We ran SOGGA on a neutral N interstitial in CaCu7O12 (Im-3) (40-atom cell) and found that its near-Fermi-level density of states (DOS, window half-width ≈ 0.4 eV) is 0.485 states/eV per atom.
We ran GAM on Hf4ZrTiN6 (P-1) and found that its near-Fermi-level density of states (DOS, window half-width ≈ 0.4 eV) is 0.348 states/eV per atom.
When a neutral Se vacancy (site 1 of 3) in TaW3S2Se6 (Pmm2) (24-atom cell) is calculated with rVV10, the near-Fermi-level density of states (DOS, window half-width ≈ 0.4 eV) is 0.414 states/eV per atom.
We ran HSE06 on Ga substituting for Zn (4-fold site) in Ba2Zn3In2 (C2/m) (1 in 12) and found that its near-Fermi-level density of states (DOS, window half-width ≈ 0.4 eV) is 0.566 states/eV per atom.
When an In atom occupying a Ge lattice site (site 3 of 10) in Ge$_{10}$Si$_{5}$C (Pm, no. 6) (1 in every 20 substituted) is calculated with HSEsol, the near-Fermi-level density of states (DOS, window half-width ≈ 0.4 eV) is 0.083 states/eV per atom.
We ran HSE06 on Ba$_{2}$ZnGa$_{3}$Al$_{4}$ (C222, no. 21) and found that its near-Fermi-level density of states (DOS, window half-width ≈ 0.4 eV) is 0.248 states/eV per atom.
When a neutral P-on-Cl antisite in La5Cu4P4O4Cl2 (I4/mmm) (38-atom cell) is calculated with HSE06 (remark: doubtful: a missing or small moment may come from starting with too little spin, or none), the near-Fermi-level density of states (DOS, window half-width ≈ 0.4 eV) is 0.298 states/eV per atom.
When a neutral Zr vacancy in TaZrS4 (P2/m) (24-atom cell) is calculated with r2SCAN+D3(BJ), the near-Fermi-level density of states (DOS, window half-width ≈ 0.4 eV) is 0.076 states/eV per atom.
When HfZrGa2 (Cc) is calculated with PBEsol, the near-Fermi-level density of states (DOS, window half-width ≈ 0.4 eV) is 0.584 states/eV per atom.
We ran r2SCAN on a neutral Ag self-interstitial in BaSr$_{2}$Ag$_{6}$ (P6/mmm, no. 191) (27 atoms per supercell) and found that its near-Fermi-level density of states (DOS, window half-width ≈ 0.4 eV) is 0.383 states/eV per atom.
We ran WC on Sc3AuIn2 (P4/mmm) and found that its near-Fermi-level density of states (DOS, window half-width ≈ 0.4 eV) is 0.890 states/eV per atom.
When MgPd$_{14}$Sb (P4/mmm, no. 123) is calculated with r2SCAN+SOC, the near-Fermi-level density of states (DOS, window half-width ≈ 0.4 eV) is 1.074 states/eV per atom.
We ran PBEsol on Hf$_{6}$C$_{3}$N$_{2}$O (P-1, no. 2) and found that its near-Fermi-level density of states (DOS, window half-width ≈ 0.4 eV) is 0.228 states/eV per atom.
We ran r2SCAN on a Hg atom occupying an Al lattice site (11-fold site) in Ba$_{7}$Al$_{13}$ (P-3m1, no. 164) (1 in every 26 substituted) and found that its near-Fermi-level density of states (DOS, window half-width ≈ 0.4 eV) is 0.443 states/eV per atom.
We ran optPBE-vdW on a neutral Te-site vacancy (site 1 of 3) in Hf$_{2}$TiTe$_{6}$ (P-3m1, no. 164) (36 atoms per supercell) and found that its near-Fermi-level density of states (DOS, window half-width ≈ 0.4 eV) is 0.462 states/eV per atom.
We ran BEEF-vdW on Cs$_{2}$HgF$_{5}$ (P4/mmm, no. 123) and found that its near-Fermi-level density of states (DOS, window half-width ≈ 0.4 eV) is 0.441 states/eV per atom.
When an In atom occupying a Si lattice site in Mn5Si3-type Zr$_{5}$Si$_{3}$ (1 in every 12 substituted) is calculated with TASK, the near-Fermi-level density of states (DOS, window half-width ≈ 0.4 eV) is 0.435 states/eV per atom.
When Mo$_{2}$Ru$_{5}$Cu (Amm2, no. 38) is calculated with r2SCAN+SOC, the near-Fermi-level density of states (DOS, window half-width ≈ 0.4 eV) is 0.750 states/eV per atom.
When scandium at the terbium position in cubic Cu4 In1 Tb1 (F-43m, No. 216) (1-in-4 replacement) is calculated with HSE06, the near-Fermi-level density of states (DOS, window half-width ≈ 0.4 eV) is 0.165 states/eV per atom, the DOS spin polarization near E$_{F}$ is -6.24 %, the M$_{tot}$ per cell is 18.08 Bohr magnetons and the largest local magnetic moment (spin contribution) is 6.057 Bohr magnetons.
We ran PBEsol on Nb2WMo (P4/mmm) and found that its near-Fermi-level density of states (DOS, window half-width ≈ 0.4 eV) is 0.644 states/eV per atom.
We ran HSE06 on a neutral Ti-site vacancy (site 1 of 3) in HfTi$_{3}$Al$_{2}$C$_{2}$ (P3m1, no. 156) (32 atoms per supercell) and found that its near-Fermi-level density of states (DOS, window half-width ≈ 0.4 eV) is 0.412 states/eV per atom.
We ran HSE06 on a neutral In vacancy (site 1 of 2) in YIn3Te4 (R-3m) (32-atom cell) and found that its near-Fermi-level density of states (DOS, window half-width ≈ 0.4 eV) is 0.244 states/eV per atom.
We ran HSE06 on a Nb atom occupying a Zr lattice site (13-fold site) in Zr$_{6}$ZnN (P-1, no. 2) (1 in every 18 substituted) and found that its near-Fermi-level density of states (DOS, window half-width ≈ 0.4 eV) is 0.595 states/eV per atom.
We ran HSE06 on a neutral Ru-site vacancy (site 1 of 2) in TiRu$_{3}$O$_{8}$ (P2/m, no. 10) (48 atoms per supercell) and found that its near-Fermi-level density of states (DOS, window half-width ≈ 0.4 eV) is 0.262 states/eV per atom.